* Ga6RuCo5 [Cmmm]: r²SCAN magnetization M 0.0 Bohr magnetons per atom
* Ru2CoHf3 [P4/mmm]: r²SCAN mean atoms-in-molecules (AIM) charge on Hf 1.51 e, mean atoms-in-molecules (AIM) charge on Co -1.27 e, mean atoms-in-molecules (AIM) charge on Ru -1.62 e
* Zn2Co4Fe [Cmmm]: r²SCAN magnetic moment on the iron atom 2.96 Bohr magnetons, magnetic moment on the zinc atom -0.03 Bohr magnetons
* GaNi16La2 [R3m]: r²SCAN plasma frequency 2.50 eV, √⟨v_F²⟩ 1.73 ×10⁵ m/s, ρλ 18.3 ×10⁻¹⁶ Ω m², ω_p,min 2.29 eV, largest intraband plasma frequency 2.60 eV, ρλ product along the best axis 17.4 ×10⁻¹⁶ Ω m²
* ordered LiSr0.5Ca0.5Br3 [R3]: r2SCAN+rVV10 energy above the hull (EAH) 34 meV atom⁻¹, cohesive energy 3.71 eV per atom, density 3.64 g/cm^3
* Ba2Pt4ZnSn3 [P-4m2]: r²SCAN electronic density of states at the Fermi level N(E_F) 0.52 per eV per atom
* Ag3SrSi [P4/nmm]: r²SCAN spectral reflectance R(λ) at 450 nm 60 %, spectral reflectance R(λ) at 550 nm 63 %, spectral reflectance R(λ) at 633 nm 58 %, spectral reflectance R(λ) at 650 nm 57 %
* Yb2ZnS4 [Pnma]: r²SCAN mean Bader atomic volume of ytterbium 14.6 Å3, mean Bader atomic volume of zinc 13.2 Å3, mean Bader atomic volume of sulfur 30.0 Å3
* GaSr3O [Pm-3m]: r2SCAN+rVV10 4d-projected local density of states at the Fermi level per eV per strontium atom 0.35, 4s-projected local density of states at the Fermi level per eV per gallium atom 0.008, 4p-projected local density of states at the Fermi level per eV per gallium atom 0.99, 2p-projected local density of states at the Fermi level per eV per oxygen atom 0.004
* VUC2 [Pnma]: r²SCAN real permittivity ε′ at 633 nm 6.0, optical dielectric constant (imaginary part, 633 nm) 18
* Ag5CuY6 [Immm]: r²SCAN small-sphere absorption in water over the 400–700 nm range 33 μm²/μm³, small-sphere absorption in water over the 700–1350 nm range 7.3 μm²/μm³
* Ni12SiB5 [Immm]: r²SCAN color coordinate L* 81, a* value -1, colour coordinate b* 4, chroma C* 4
* Al5Ni5La2 [Pm]: r²SCAN mean Bader atomic volume of lanthanum 20.6 Å3, mean Bader atomic volume of nickel 19.3 Å3, mean Bader atomic volume of aluminum 11.4 Å3
* ZnEuSi [P63/mmc]: r²SCAN formation enthalpy -0.6 eV per atom
* α-Sr2V2O7 [P-1]: r²SCAN elastic constant C45 -1.3 GPa, elastic constant C46 -3.2 GPa, elastic constant C56 -3.1 GPa
* In2ZnSr4 [R-3m]: r²SCAN shortest Sr–In distance 3.44 Å, shortest Sr–Zn distance 3.44 Å
* YAu2Sn [P63/mmc]: r²SCAN 5p-projected electron count per Sn site in the occupied bands 3.2, band center ε_5p − E_F of occupied Sn states -3.02 eV
* C22H28Ag2N4O10S2 [P-1]: r2SCAN+rVV10 m_e* at 4° from [10−1] 0.75 m0, m_e* at 12° from [101] 5.4 m0, electron effective mass at 2° from the normal to the ac plane 22 m0
* Au2Cu [I4/mmm]: r²SCAN (remark: metallic, and in good metals electrons carry most of the heat) κ_e (Wiedemann–Franz, 300 K) 210 W/m-K, Pugh's ratio B/G 5.66, longitudinal wave velocity 3.41 km s⁻¹, transverse acoustic velocity 1.29 km s⁻¹, mean sound velocity v_m 1.47 km s⁻¹, Debye temp. 175 K, minimum lattice thermal conductivity 0.54 W/m-K
* RuFe8Mo3 [P3m1]: r²SCAN magnetization M 1.8 Bohr magnetons per atom
* HfScCa2P4 [P2/m]: r²SCAN electronic density of states at the Fermi level N(E_F) 0.29 per eV per atom
* Zn4Y [Cmcm]: r²SCAN unscreened Drude ħω_p 4.94 eV, smallest principal value of unscreened ħω_p 4.70 eV, lowest bulk plasmon energy 13.03 eV, plasmonic quality factor −ε_1/ε_2 at 633 nm 1.1, solar energy absorption of an opaque layer 33 %, fraction of daylight transmitted by a 10-nm-thick film 45 %
* Ti7GaN2 [Fm-3m]: r²SCAN magnetization M 0.2 Bohr magnetons per atom
* Ir2MgB2 [Fddd]: r²SCAN real permittivity ε′ at 633 nm 2.9, optical dielectric constant (imaginary part, 633 nm) 19